Calculated properties

[r²SCAN+rVV10 on r²SCAN geometries] single interstitial Sr atom in a-Si3N4, charge state q = 0, arithmetic mean over cells (remark: not checked against measurements; a learned potential made the glass; the guest binds to a flaw of the glass in some cells; a lower path may be missing): diffusion barrier for 10 Å of travel starting at the global-minimum site = 6.60 eV
[DD-PBE0 on r²SCAN geometries] one Cu atom incorporated in the a-SiC:H network with 42% H, charge state q = 0, arithmetic mean over cells (remark: not checked against measurements; the glass is a bond-switching model): diffusion barrier for 10 Å of travel starting at the global-minimum site = 1.61 eV
[HSE06 on r²SCAN geometries] an extra Ir atom in hydrogenated amorphous silicon carbonitride (SiCN:H) with 39% H, charge +1, mean over cells (remark: not checked against measurements; the glass is a bond-switching model; a lower path may be missing): diffusion barrier for 10 Å of travel starting at the global-minimum site = 4.15 eV
[DD-PBE0 on r²SCAN geometries] single interstitial La atom in a-Si3N4, charge state q = +1, arithmetic mean over cells (remark: not checked against measurements; a learned potential made the glass; the guest binds to a flaw of the glass in some cells; a lower path may be missing; an electronic state is unsure): diffusion barrier for 10 Å of travel starting at the global-minimum site = 6.98 eV
[r²SCAN] atomic La incorporated interstitially in a-C:H ([H] = 36 at.%), charge state q = 0, arithmetic mean over cells (remark: not checked against measurements; the glass is a bond-switching model; charge or spin leaves the guest in some cells; a lower path may be missing): diffusion barrier for 10 Å of travel starting at the global-minimum site = 2.51 eV
[DD-PBE0 on r²SCAN geometries] single interstitial K atom in a-GeO2, charge state q = +1, arithmetic mean over cells (remark: not checked against measurements; a learned potential made the glass): diffusion barrier for 10 Å of travel starting at the global-minimum site = 0.62 eV
[PBEsol on r²SCAN geometries] an extra Cu atom in amorphous SnO2, charge +2, mean over cells (remark: not checked against measurements; a learned potential made the glass): diffusion barrier for 10 Å of travel starting at the global-minimum site = 2.43 eV
[PBEsol on r²SCAN geometries] Na interstitial in carbon-doped oxide (SiCOH) with CH3:Si = 2:3, charge state q = +1, arithmetic mean over cells (remark: not checked against measurements; the glass is a bond-switching model): diffusion barrier for 10 Å of travel starting at the global-minimum site = 0.79 eV
[r²SCAN] an extra Cu atom in amorphous La2Hf2O7, charge +1, mean over cells (remark: not checked against measurements; a learned potential made the glass): diffusion barrier for 10 Å of travel starting at the global-minimum site = 1.72 eV
[HSE06 on r²SCAN geometries] extra Li atom in phosphosilicate glass with one P to eight Si, charge state q = +1, arithmetic mean over cells (remark: not checked against measurements; the glass is a bond-switching model): diffusion barrier for 10 Å of travel starting at the global-minimum site = 0.89 eV
[DD-PBE0 on r²SCAN geometries] interstitial potassium impurity in amorphous hydrogenated silicon-rich nitride (SiN:H, 13% H), charge state q = +1, arithmetic mean over cells (remark: not checked against measurements; the glass is a bond-switching model; a lower path may be missing): diffusion barrier for 10 Å of travel starting at the global-minimum site = 5.72 eV
[r²SCAN+rVV10 on r²SCAN geometries] an extra Mg atom in amorphous Zr2Al2O7, charge +2, mean over cells (remark: not checked against measurements; a learned potential made the glass): diffusion barrier for 10 Å of travel starting at the global-minimum site = 2.65 eV